crystal & space group & system & method & remark & result \\
\hline
Si(111), with one H on each top Si atom & - & etch step (*Si)GeHCl2 → *SiCl + GeHCl(g) (GeHCl leaving), 1.15 nm² cell & RPBE//r2SCAN+rVV10 & r2SCAN+rVV10 missed its lab check on barriers & energy barrier 1.26 eV; energy barrier of the back reaction from an intermediate 0.54 eV; overall activation barrier including product desorption (maximum energy increase from any state to a subsequent one) 1.26 eV \\
trisilylamine adsorbed on bare θ-TaN(0001), ending in Ta & - & coverage 1.12 per nm², intact & r2SCAN+rVV10 & the surface is metastable, as it has a lower form; at best metastable, as a reacted form is lower in r2SCAN+rVV10 & q$_{ads}$ (Bader, net) -2.40 e; adsorption-induced work function change -0.33 eV \\
Al(CH$_{3}$) adsorbed on the Rh(111) surface & - & - & rev-vdW-DF2 & this method missed its lab check & formation energy (reference species: Al(s), CH$_{4}$(g), H$_{2}$(g)) -1.35 eV \\
bare W(110) surface & - & surface W atom (bonded to 10 W, and to C of the adsorbate; level with the adsorbate-free surface's top heavy atom) beside intact adsorbed acetic acid, adsorbate coverage of 0.88 per nm² & RPBE ΔSCF on r2SCAN+rVV10 geometries & its lab check passed, but had no case like this; at best metastable, as a reacted form is lower & W 4f7/2 BE (vs. E$_{F}$, one-point calibration to experiment) 31.12 eV; XPS chemical shift of W 4f7/2 from the substrate component -0.27 eV \\
amorphous multicomponent oxide with In, Ga and Zn cations in a mole ratio of 2:1:3 & - & In atom (with a share of the trapped electrons; neighbours O at 2.14, 2.21 and 2.30 Å; nearest metal Zn at 2.83 Å; 2.73 Å from the defect) at interstitial H (charge -1; as a hydroxyl; nearest metals Zn at 2.5 Å, Zn at 2.5 Å, Zn at 2.6 Å, In at 2.7 Å and In at 2.7 Å) & LAK ΔSCF on r2SCAN geometries & not checked against measurements; a learned potential made the glass; metals trap two of the electrons, and in HSE06 such forms are almost never as stable as charge +1; includes a lasting rearrangement of the glass; without the cell's charged background, about 0.2 eV higher per unit of positive charge & XPS chemical shift ΔE$_{b}$ of the In 3d level relative to its mean in the defect-free film -0.39 eV \\
Σ11 (441)/(-2-25)[1-10] asymmetric tilt grain boundary in bcc Ta & - & - & DFT-r2SCAN & not checked against measurements & bulk cleavage energy on the grain boundary planes 5.70 J m-2 \\
product adduct in the gas-phase ligand-exchange reaction of InCl$_{3}$ with BH$_{3}$ to give InHCl$_{2}$ and BH$_{2}$Cl & - & spin multiplicity 1 & r2SCAN-D4//ωB97X-D3(BJ) & not checked against measurements & enthalpy change from the free reactants at 298 K -88.1 kJ mol⁻¹ \\
clean TiN(100) & - & MoO2Br2 adsorbed, slab cell with a surface area of 1.16 nm² & r2SCAN+rVV10 & - & adsorption-induced change in cell dipole moment, positive with the positive end outward -0.90 e Å; adsorbate-induced work function shift 1.38 eV; ΔZPE for adsorption 0.03 eV; ΔS$_{ads}$^harm at 250 °C, 1 bar -207 J/(mol K) \\
3-atom ruthenium cluster supported on hydroxylated α-Al$_{2}$O$_{3}$(0001) bearing 15.3 bridging OH per square nanometre & - & adsorbed without reacting with the surface & DFT-PBEsol & the same calculation in r2SCAN+rVV10 missed its lab check & energy of the heaped or upright form less the flat-lying form -0.36 eV \\
gas-phase dissociative electron attachment e⁻ + Se(vinyl) → Se⁻ + C2H3 & - & - & ωB97M-V//ωB97X-D3(BJ) & not checked against measurements & thermochemical threshold at 0 K 1.21 eV \\
slab model of the tetragonal HfO$_{2}$ (101) surface (P42/nmc, free-standing, 6 cation layers) & - & planes indexed in a 3.6 × 3.6 × 5.2 Å lattice, bare surfaces, 2 yttrium replacing hafnium and 1 oxygen vacancy per 45 Å² cell, dopants in the middle of the film & r2SCAN+rVV10 & not checked against measurements; the doped film is only metastable & solution energy relative to bixbyite Y$_{2}$O$_{3}$ and monoclinic HfO$_{2}$ -0.174 eV per Y; doping-induced change in vacuum-level offset (absolute value) 0.42 eV \\
amorphous multicomponent oxide with In, Ga and Zn cations in a mole ratio of 4:2:3 & - & O atom (bonded to 2 In and 1 Ga; 2.78 Å from the defect) at an O vacancy holding one H (charge +1; as H on metal; the missing O was bonded to 3 In; nearest metals In at 2.0 Å, In at 2.2 Å, In at 2.2 Å, Ga at 3.0 Å and Zn at 3.1 Å) & DFT-r2SCAN & not checked against measurements; a learned potential made the glass; without the cell's charged background, about 0.2 eV higher per unit of positive charge; with the core hole its sign may differ & initial-state O 1s core-level binding energy shift relative to the O average in the defect-free film 0.04 eV; defect-induced initial-state shift in the O 1s binding energy of the same atom 0.41 eV \\
lanthanum-doped wurtzite Al$_{0.67}$Sc$_{0.33}$N (2.08% of cation sites) & - & no applied stress, one SQS realization with cell contents Al$_{31}$Sc$_{16}$LaN$_{48}$ & DFT-r2SCAN & the same calculation in r2SCAN+rVV10 missed its lab check & thickness-extensional coupling factor squared, k_t² 19.2 % \\
gaseous AuCl(N2)⁺ & - & doublet, cation of: chloro(dinitrogen)gold & ωB97X-D3(BJ) & - & zero-point energy E$_{ZP}$ 0.233 eV; lowest harmonic vibrational frequency 32 cm^-1; highest vibrational frequency in the harmonic approximation 2514 cm^-1 \\
methylated amorphous SiO2 (a model of SiOCH), with 2.8 Si-CH3 and 1.4 OH per nm² & - & reaction BuCHCH2 → C6H12(CH3)* (in which the surface's Si-C bond parts, with what it took from the surface in brackets; BuCHCH2 = 1-hexene), 1.45 nm² cell & ωB97M-V//r2SCAN+rVV10 & not checked against measurements; one patch of a glass that a learned potential made; the slab may have a lower form & reaction energy before product desorption, relative to the separated reactants -1.20 eV \\
gas-phase protolysis Rh(C2H4)2Cp + HCOOH → Rh(C2H4)2(HCOO) + CpH & - & - & ωB97X-D3(BJ) & - & ΔS$_{r}$(T = 298 K, P = 1 bar) 5.6 J/(mol K); ΔZPE of reaction -4.7 kJ mol⁻¹ \\
wurtzite-type GaN substituted with magnesium on 12.5% of the cation sites and compensating nitrogen vacancies on 4.17% of the nitrogen sites & - & zero stress, single Ga$_{42}$Mg$_{6}$N$_{46}$ SQS, lowest-energy unconstrained switching path found, 48 f.u. reversed & DFT-r2SCAN & not checked against measurements & ferroelectric switching barrier 88.5 meV per formula unit \\
F atom loss from gas-phase GaF$_{2}$(NH$_{2}$)⁻ to give GaF(NH$_{2}$)⁻ & - & - & ωB97M-V//ωB97X-D3(BJ) & not checked against measurements & D(0 K) 4.22 eV \\
a-Si$_{3}$N$_{4}$ with an areal density of 4.3 per nm² for NH$_{2}$ and 4.3 per nm² for NH & - & AsH3 adsorbed, slab cell with a surface area of 1.16 nm² & HSE06-D3(BJ)//r2SCAN+rVV10 & not checked against measurements; one patch of a glass that a learned potential made; the slab has a lower form & molecular adsorption energy (negative if bound) -0.51 eV \\
Si-C cleavage by F⁻(aq) in SiF$_{3}$-CH$_{2}$SiH$_{3}$ (cluster model for SiC or SiCO) & - & 3 extra explicit H2O, [etchant] = 1 M, associative pathway & LC-ωPBE-D3(BJ)/SMD//B3LYP-D4 & this method missed its lab check; no saddle was found, so a constrained structure stands in for it; in ωB97M-V/SMD it lies below a neighboring minimum, so is no barrier from that side & activation free energy from the separated reactants to the first transition state (Si–F bond formation) at 25 °C 33.3 kJ mol⁻¹ \\
monoclinic hafnia & P2$_{1}$/c, No. 14 & substitutional bromine on the oxygen site (BrO), O site with 3 Hf ligands, mean bond length 2.08 Å, net spin moment 0 μB when the charge is +3 and 1 μB when it is +2 & HISS & it has rearranged away from the named sites; one charge is never the lowest (negative U) & mass-weighted displacement ΔQ between charge states +3 and +2 7.32 amu^½ Å; maximum atomic displacement between charge states +3 and +2 0.59 Å \\
underdense amorphous InGaZnO$_{4}$ of density 5.53 g/cm³ & - & In atom (neighbours O at 2.11, 2.12, 2.14, 2.23, 2.29 and 2.32 Å; nearest metal Ga at 3.07 Å; 5.43 Å from the defect) at an O vacancy (charge +1; the missing O was bonded to 3 In; nearest metals In at 2.1 Å, In at 2.3 Å, In at 2.4 Å, Ga at 3.6 Å and Zn at 3.7 Å) & HSE06 on r2SCAN geometries & not checked against measurements; a learned potential made the glass; this method's Ga and In couplings were 30 to 70% too small in two measured radicals; the isotropic part lacks core polarization; this form is never the stable one in HSE06 & Fermi contact term for ¹¹⁵In 115 MHz; ¹¹⁵In hyperfine interaction along the principal axis of weakest coupling 113 MHz; ¹¹⁵In HFCC (intermediate-magnitude principal component) 113 MHz; largest-magnitude eigenvalue of the In-115 hyperfine matrix 118 MHz \\
decomposition of SiCl$_{2}$* to SiCl* + Cl* over silicon-terminated C54 TiSi$_{2}$(111) with additional preadsorbed silicon (17.6 atoms/nm²) & - & lateral cell area: 1.36 nm² & harmonic transition-state theory on optB88-vdW//rev-vdW-DF2 & the same calculation in rev-vdW-DF2 missed its lab check on clean surfaces' barriers; the surface itself rearranges; the layer rearranges into a lower form than its reference; the layer has a lower arrangement that the search missed; the search may have missed a lower arrangement of the layer & log10(k$_{f}$/s⁻¹) at 200 °C 3.3; log10(k$_{f}$/s⁻¹) at 300 °C 5.0; log10(k$_{f}$/s⁻¹) at 400 °C 6.1 \\
zinc-blende gallium phosphide & F$\bar{4}$3m, No. 216 & gallium vacancy (VGa), charge -1, spin 1, about C3v symmetry, nucleus: P with 3 Ga at 2.34 to 2.36 Å, with the most spin, mean of 3 alike & DFT-HSE06 & the isotropic part lacks core polarization & isotropic ³¹P hyperfine coupling constant 247 MHz; dipolar ³¹P hyperfine coupling T (A∥ = A$_{iso}$ + 2T) 76.4 MHz \\